First-principles data

monoclinic Zn3Mo2O9 (space group No. 11), temperature: 300 / Boltzmann equation in the hybrid HSE06 / average phonon broadening relative to mode frequency at room temperature from the BTE with the HSE06 hybrid functional 13.98 %
tetragonal NbIr2 (space group No. 141) / DFT (r2SCAN) / ⟨ε2^inter⟩ (λ = 800–2500 nm) 40.7 / spectrally averaged (700–1350 nm) volume-normalised absorption of a small nanosphere in water 2.8 μm² per μm³ / spectrally averaged (400–700 nm) volume-normalised absorption of a small nanosphere in water 6.5 μm² per μm³
monoclinic Cu2SiSe3(111) surface (space group No. 9) / r2SCAN+D4 (remark: may be polar) / surface energy 0.57 J/m²
tetragonal ErCoC(101) surface (space group No. 131) / DFT (r2SCAN) / work function 3.06 eV
hexagonal HoPt4B (space group No. 191) / phonons alone in r2SCAN, at 300 K / mean free path of conduction electrons at room temperature with the r2SCAN meta-GGA 5.8 nm
Ag2HgGeTeS3 (space group P1), (100) surface / r2SCAN+rVV10 (remark: may be polar) / surface energy 0.46 J/m²
Sr(SH)I (space group P63mc) / HSE06+D3 / formation energy per atom -1.41 eV/atom
orthorhombic CdTiO3 (space group No. 62) / Meep, on r2SCAN with the gap of HSE06 / flat-lens zone efficiency at λ = 532 nm 57.9 %
tetragonal AgCuHgGeSe4 (space group No. 82) / r2SCAN+rVV10 / phonon MFP at 50% of cumulative κL at room temperature from the Boltzmann transport equation with r2SCAN 6.7 nm / four-phonon scattering fraction for heat-carrying modes at room temperature from the Boltzmann transport equation with r2SCAN 34.0 %
Hg5Te4Se (space group R3m) / r2SCAN+rVV10 / visible light transmittance of a film 10 nm thick 37 % / plasmonic quality factor −ε1/ε2 at 1064 nm 0.00 / spectral reflectance at 1064 nm 34 % / polarization-dependent reflectance difference (1064 nm) 0 points
Lu4Al2O9 (space group P21/c) / r2SCAN0 / calculated minimum direct band gap 6.93 eV / volumetric mass density 7.76 g/cm3 / decomposition energy (negative if stable) 37 meV atom⁻¹
Bi6MgO12 (space group R-3) / r2SCAN, intrinsic part, bands filled at 300 K (remark: without its moments) / collinear spin Hall conductivity from r2SCAN with spins parallel to the spin current 117 ħ/e S/cm / spin Hall conductivity (r2SCAN) 91 ħ/e S/cm
Nowotny–Juza LiMgAs / G0W0 with the Wannier-Mott model (from r2SCAN) / G0W0-BSE energy of the first direct exciton 3.01 eV
L21 Fe2TiAl / r2SCAN, from the optical spectrum / plasma frequency ωp of the free electrons 2.98 eV
orthorhombic Si2S3 (space group No. 62) / TASK / calculated direct–fundamental bandgap difference (TASK) 0.03 eV
rhombohedral CaVO2 (space group No. 166) / r2SCAN+U, with HSE06's ε∞ / highest phonon frequency at Γ with the non-analytical term correction 605 cm^-1 / maximum refractive index n over all polarization directions 2.14